At the PBEsol level, polar orthorhombic Hf0.25Zr0.75O2 (space group 29) with a cation-site Si fraction of 3.12% (stress-free, one quasi-random Zr24Hf7SiO64 cell, uniform polarization reversal with oxygen crossing the cation planes, through Pbcm) (remark: the same calculation in r2SCAN+rVV10 missed its lab check; real films switch at far lower fields) shows a homogeneous-switching coercive field from the path's steepest slope, forward of 17.4 MV/cm and a backward intrinsic coercive field (maximum-slope estimate from the switching path) of 17.0 MV/cm.
At the LDA level, polar orthorhombic (Pca21) Hf0.5Zr0.5O2 ((011) film at +3% biaxial strain, one quasi-random Hf16Zr16O64 cell, uniform polarization reversal with oxygen crossing the cation planes, through Pbcm) (remark: the same calculation in r2SCAN+rVV10 missed its lab check; real films switch at far lower fields) shows a homogeneous-switching coercive field from the path's steepest slope, forward of 14.7 MV/cm and a backward intrinsic coercive field (maximum-slope estimate from the switching path) of 15.2 MV/cm.
At the r2SCAN level, polar orthorhombic (Pca21) HfO2 with Sc on 6.25% of the cation sites and compensating vacancies on 1.56% of the O sites ((111) film at +1% biaxial strain, one quasi-random Hf30Sc2O63 cell, uniform polarization reversal with oxygen crossing the cation planes, through Pbcm) (remark: the same calculation in r2SCAN+rVV10 missed its lab check; real films switch at far lower fields) shows a homogeneous-switching coercive field from the path's steepest slope, forward of 19.6 MV/cm and a backward intrinsic coercive field (maximum-slope estimate from the switching path) of 19.3 MV/cm.
According to PBEsol, Pca2₁ HfO2 with 3.12% Be on cation sites, compensated by vacancies on 1.56% of O sites ((111) film at 0% biaxial strain, one quasi-random Hf31BeO63 cell, uniform polarization reversal with oxygen crossing the cation planes, through Pbcm) (remark: the same calculation in r2SCAN+rVV10 missed its lab check; real films switch at far lower fields) has a homogeneous-switching coercive field from the path's steepest slope, forward of 25.6 MV/cm and a backward intrinsic coercive field (maximum-slope estimate from the switching path) of 18.5 MV/cm.
According to LDA, Pca2₁ ZrO2 with Mg on 3.12% and Ta on 6.25% of the cation sites (stress-free, one quasi-random Zr29Ta2MgO64 cell, uniform polarization reversal through the tetragonal structure) (remark: the same calculation in r2SCAN+rVV10 missed its lab check; real films switch at far lower fields) has a homogeneous-switching coercive field from the path's steepest slope, forward of 10.4 MV/cm and a backward intrinsic coercive field (maximum-slope estimate from the switching path) of 10.9 MV/cm.
At the r2SCAN level, wz-AlN:Mg,Si with 8.33% Mg and 8.33% Si as percentages of all cation sites ((0001) film at -3% biaxial strain, one quasi-random Al40Mg4Si4N48 cell, uniform polarization reversal through the layered hexagonal structure) (remark: the same calculation in r2SCAN+rVV10 missed its lab check; real films switch at far lower fields) shows a homogeneous-switching coercive field from the path's steepest slope, forward of 53.7 MV/cm and a backward intrinsic coercive field (maximum-slope estimate from the switching path) of 52.4 MV/cm.
At the LDA level, wurtzite AlN with Zn on 25% of the cation sites and Sn on 25% of the cation sites (stress-free, one quasi-random Al24Zn12Sn12N48 cell, uniform polarization reversal through the layered hexagonal structure) (remark: the same calculation in r2SCAN+rVV10 missed its lab check; real films switch at far lower fields) shows a homogeneous-switching coercive field from the path's steepest slope, forward of 27.7 MV/cm and a backward intrinsic coercive field (maximum-slope estimate from the switching path) of 28.1 MV/cm.
According to r²SCAN+rVV10, Pca2₁ HfO2 with 6.25% La on cation sites, compensated by vacancies on 1.56% of O sites ((001) film at -1% biaxial strain, one quasi-random Hf30La2O63 cell, uniform polarization reversal with oxygen crossing the cation planes, through Pbcm) (remark: this method missed its lab check; real films switch at far lower fields) has a homogeneous-switching coercive field from the path's steepest slope, forward of 18.4 MV/cm and a backward intrinsic coercive field (maximum-slope estimate from the switching path) of 17.4 MV/cm.
According to r²SCAN+rVV10, Pca2₁ ZrO2 with Ba on 3.12% and Nb on 6.25% of the cation sites (stress-free, one quasi-random Zr29Nb2BaO64 cell, uniform polarization reversal through the tetragonal structure) (remark: this method missed its lab check; real films switch at far lower fields) has a homogeneous-switching coercive field from the path's steepest slope, forward of 10.3 MV/cm and a backward intrinsic coercive field (maximum-slope estimate from the switching path) of 9.1 MV/cm.
At the PBEsol level, Pca2₁ ZrO2 with Ge on 6.25% and Sn on 6.25% of the cation sites (stress-free, one quasi-random Zr28Ge2Sn2O64 cell, uniform polarization reversal with the polar and spacer layers swapping roles) (remark: the same calculation in r2SCAN+rVV10 missed its lab check; real films switch at far lower fields) shows a homogeneous-switching coercive field from the path's steepest slope, forward of 4.5 MV/cm and a backward intrinsic coercive field (maximum-slope estimate from the switching path) of 4.2 MV/cm.
At the r2SCAN level, Y-substituted wurtzite Al0.67Sc0.33N (16.7% cation-site substitution) ((0001) film at -2% biaxial strain, one quasi-random Al24Sc16Y8N48 cell, uniform polarization reversal through the layered hexagonal structure) (remark: the same calculation in r2SCAN+rVV10 missed its lab check; real films switch at far lower fields) shows a homogeneous-switching coercive field from the path's steepest slope, forward of 27.9 MV/cm and a backward intrinsic coercive field (maximum-slope estimate from the switching path) of 27.6 MV/cm.
According to r2SCAN, wurtzite-type ZnO substituted with sodium on 4.17% of the cation sites and compensating oxygen vacancies on 2.08% of the oxygen sites (stress-free, one quasi-random Zn46Na2O47 cell, uniform polarization reversal through the layered hexagonal structure) (remark: the same calculation in r2SCAN+rVV10 missed its lab check; real films switch at far lower fields) has a homogeneous-switching coercive field from the path's steepest slope, forward of 16.9 MV/cm and a backward intrinsic coercive field (maximum-slope estimate from the switching path) of 17.3 MV/cm.
According to r2SCAN, polar orthorhombic (Pca21) ZrO2 with N on 3.12% of the anion sites and compensating vacancies on 1.56% of the O sites ((001) film at 0% biaxial strain, Zr32O61N2 cell, uniform polarization reversal with the polar and spacer layers swapping roles) (remark: the same calculation in r2SCAN+rVV10 missed its lab check; real films switch at far lower fields) has a homogeneous-switching coercive field from the path's steepest slope, forward of 8.6 MV/cm and a backward intrinsic coercive field (maximum-slope estimate from the switching path) of 4.6 MV/cm.
According to PBEsol, polar orthorhombic (Pca21) HfO2 with La on 3.12% of the cation sites and H on 1.56% of the anion sites (stress-free, one quasi-random Hf31LaO63H cell, uniform polarization reversal through the tetragonal structure) (remark: the same calculation in r2SCAN+rVV10 missed its lab check; real films switch at far lower fields) has a homogeneous-switching coercive field from the path's steepest slope, forward of 18.0 MV/cm and a backward intrinsic coercive field (maximum-slope estimate from the switching path) of 16.6 MV/cm.
According to PBEsol, polar orthorhombic (Pca21) ZrO2 with uncompensated vacancies on 1.56% of the O sites ((111) film at 0% biaxial strain, Zr32O63 cell, uniform polarization reversal with the polar and spacer layers swapping roles) (remark: the same calculation in r2SCAN+rVV10 missed its lab check; real films switch at far lower fields) has a homogeneous-switching coercive field from the path's steepest slope, forward of 11.0 MV/cm and a backward intrinsic coercive field (maximum-slope estimate from the switching path) of 9.0 MV/cm.
At the r²SCAN+rVV10 level, Pca2₁ ZrO2 with 6.25% Nd on cation sites, compensated by vacancies on 1.56% of O sites ((111) film at -2% biaxial strain, one quasi-random Zr30Nd2O63 cell, uniform polarization reversal with the polar and spacer layers swapping roles) (remark: this method missed its lab check; real films switch at far lower fields) shows a homogeneous-switching coercive field from the path's steepest slope, forward of 6.7 MV/cm and a backward intrinsic coercive field (maximum-slope estimate from the switching path) of 3.7 MV/cm.
According to r2SCAN, Pca2₁ ZrO2 with 6.25% Lu on cation sites, compensated by vacancies on 1.56% of O sites ((111) film at -2% biaxial strain, one quasi-random Zr30Lu2O63 cell, uniform polarization reversal through the tetragonal structure) (remark: the same calculation in r2SCAN+rVV10 missed its lab check; probably an upper bound; real films switch at far lower fields) has a homogeneous-switching coercive field from the path's steepest slope, forward of 6.5 MV/cm and a backward intrinsic coercive field (maximum-slope estimate from the switching path) of 5.8 MV/cm.
According to r2SCAN, ZrO2, polar orthorhombic phase (Pca21) ((101) film at 0% biaxial strain, uniform polarization reversal with oxygen crossing the cation planes, through Pbcm) (remark: the same calculation in r2SCAN+rVV10 missed its lab check; real films switch at far lower fields) has a homogeneous-switching coercive field from the path's steepest slope, forward of 15.0 MV/cm and a backward intrinsic coercive field (maximum-slope estimate from the switching path) of 15.0 MV/cm.
According to PBEsol, Pca2₁ Hf0.5Zr0.5O2 with 3.12% Zn on cation sites, compensated by vacancies on 1.56% of O sites ((111) film at +2% biaxial strain, one quasi-random Zr16Hf15ZnO63 cell, uniform polarization reversal with the polar and spacer layers swapping roles) (remark: the same calculation in r2SCAN+rVV10 missed its lab check; another path to the same state is lower; real films switch at far lower fields) has a homogeneous-switching coercive field from the path's steepest slope, forward of 12.8 MV/cm and a backward intrinsic coercive field (maximum-slope estimate from the switching path) of 11.5 MV/cm.
According to LDA, wz-AlN:Zn,Sn with 4.17% Zn and 4.17% Sn as percentages of all cation sites (stress-free, one quasi-random Al44Zn2Sn2N48 cell, uniform polarization reversal through the layered hexagonal structure) (remark: the same calculation in r2SCAN+rVV10 missed its lab check; real films switch at far lower fields) has a homogeneous-switching coercive field from the path's steepest slope, forward of 28.5 MV/cm and a backward intrinsic coercive field (maximum-slope estimate from the switching path) of 28.8 MV/cm.
At the r²SCAN+rVV10 level, Pca2₁ Hf0.5Zr0.5O2 with Zn on 3.12% and W on 3.12% of the cation sites (stress-free, one quasi-random Hf15Zr15ZnWO64 cell, uniform polarization reversal through the tetragonal structure) (remark: this method missed its lab check; the tetragonal structure is no minimum here, so the path may pass by others; real films switch at far lower fields) shows a homogeneous-switching coercive field from the path's steepest slope, forward of 12.8 MV/cm and a backward intrinsic coercive field (maximum-slope estimate from the switching path) of 12.5 MV/cm.
At the r2SCAN level, ZrO2 (polar orthorhombic, No. 29) doped with V on 6.25% of cation sites and N on 3.12% of anion sites (stress-free, one quasi-random Zr30V2O62N2 cell, uniform polarization reversal with the polar and spacer layers swapping roles) (remark: the same calculation in r2SCAN+rVV10 missed its lab check; real films switch at far lower fields) shows a homogeneous-switching coercive field from the path's steepest slope, forward of 7.7 MV/cm and a backward intrinsic coercive field (maximum-slope estimate from the switching path) of 3.7 MV/cm.
According to r2SCAN, wz-Al0.75Sc0.25N:Mg,Si with 2.08% Mg and 2.08% Si as percentages of all cation sites (stress-free, one quasi-random Al34Sc12SiMgN48 cell, uniform polarization reversal through the layered hexagonal structure) (remark: the same calculation in r2SCAN+rVV10 missed its lab check; real films switch at far lower fields) has a homogeneous-switching coercive field from the path's steepest slope, forward of 18.7 MV/cm and a backward intrinsic coercive field (maximum-slope estimate from the switching path) of 17.9 MV/cm.
At the r²SCAN+rVV10 level, Pca2₁ HfO2 with 6.25% Y on cation sites, compensated by vacancies on 1.56% of O sites ((111) film at 0% biaxial strain, one quasi-random Hf30Y2O63 cell, uniform polarization reversal through the tetragonal structure) (remark: this method missed its lab check; real films switch at far lower fields) shows a homogeneous-switching coercive field from the path's steepest slope, forward of 14.7 MV/cm and a backward intrinsic coercive field (maximum-slope estimate from the switching path) of 13.5 MV/cm.
According to LDA, Pca2₁ Hf0.5Zr0.5O2 with 6.25% Ho on cation sites, compensated by vacancies on 1.56% of O sites (stress-free, one quasi-random Hf15Zr15Ho2O63 cell, uniform polarization reversal through the tetragonal structure) (remark: the same calculation in r2SCAN+rVV10 missed its lab check; real films switch at far lower fields) has a homogeneous-switching coercive field from the path's steepest slope, forward of 9.6 MV/cm and a backward intrinsic coercive field (maximum-slope estimate from the switching path) of 8.1 MV/cm.
At the r2SCAN level, Pca2₁ HfO2 with Y on 3.12% and V on 3.12% of the cation sites (stress-free, one quasi-random Hf30YVO64 cell, uniform polarization reversal through the tetragonal structure) (remark: the same calculation in r2SCAN+rVV10 missed its lab check; the tetragonal structure is distorted; real films switch at far lower fields) shows a homogeneous-switching coercive field from the path's steepest slope, forward of 18.0 MV/cm and a backward intrinsic coercive field (maximum-slope estimate from the switching path) of 14.3 MV/cm.
According to LDA, polar orthorhombic (Pca21) Hf0.75Zr0.25O2 with Gd on 6.25% of the cation sites and compensating vacancies on 1.56% of the O sites (stress-free, one quasi-random Hf23Zr7Gd2O63 cell, uniform polarization reversal with the polar and spacer layers swapping roles) (remark: the same calculation in r2SCAN+rVV10 missed its lab check; real films switch at far lower fields) has a homogeneous-switching coercive field from the path's steepest slope, forward of 11.5 MV/cm and a backward intrinsic coercive field (maximum-slope estimate from the switching path) of 8.7 MV/cm.
At the LDA level, polar orthorhombic HfO2 (space group 29) with a cation-site Sn fraction of 6.25% ((001) film at 0% biaxial strain, one quasi-random Hf30Sn2O64 cell, uniform polarization reversal with the polar and spacer layers swapping roles) (remark: the same calculation in r2SCAN+rVV10 missed its lab check; real films switch at far lower fields) shows a homogeneous-switching coercive field from the path's steepest slope, forward of 17.5 MV/cm and a backward intrinsic coercive field (maximum-slope estimate from the switching path) of 17.6 MV/cm.
At the LDA level, Pca2₁ ZrO2 with 3.12% Zn on cation sites, compensated by vacancies on 1.56% of O sites ((111) film at -2% biaxial strain, one quasi-random Zr31ZnO63 cell, uniform polarization reversal with the polar and spacer layers swapping roles) (remark: the same calculation in r2SCAN+rVV10 missed its lab check; real films switch at far lower fields) shows a homogeneous-switching coercive field from the path's steepest slope, forward of 10.0 MV/cm and a backward intrinsic coercive field (maximum-slope estimate from the switching path) of 7.7 MV/cm.
According to r²SCAN+rVV10, Pca2₁ ZrO2 with 3.12% Be on cation sites, compensated by vacancies on 1.56% of O sites ((001) film at 0% biaxial strain, one quasi-random Zr31BeO63 cell, uniform polarization reversal with the polar and spacer layers swapping roles) (remark: this method missed its lab check; real films switch at far lower fields) has a homogeneous-switching coercive field from the path's steepest slope, forward of 7.1 MV/cm and a backward intrinsic coercive field (maximum-slope estimate from the switching path) of 8.1 MV/cm.
At the r²SCAN+rVV10 level, wz-GaN:Sr,Si with 8.33% Sr and 8.33% Si as percentages of all cation sites (stress-free, one quasi-random Ga40Sr4Si4N48 cell, uniform polarization reversal through the layered hexagonal structure) (remark: this method missed its lab check; real films switch at far lower fields) shows a homogeneous-switching coercive field from the path's steepest slope, forward of 45.9 MV/cm and a backward intrinsic coercive field (maximum-slope estimate from the switching path) of 48.3 MV/cm.
At the r²SCAN+rVV10 level, wurtzite-structure AlN with 6.25% cation-site occupancy by silicon and 2.08% charge-compensating metal-site vacancies ((0001) film at +1% biaxial strain, one quasi-random Al44Si3N48 cell, uniform polarization reversal through the layered hexagonal structure) (remark: this method missed its lab check; real films switch at far lower fields) shows a homogeneous-switching coercive field from the path's steepest slope, forward of 33.2 MV/cm and a backward intrinsic coercive field (maximum-slope estimate from the switching path) of 33.2 MV/cm.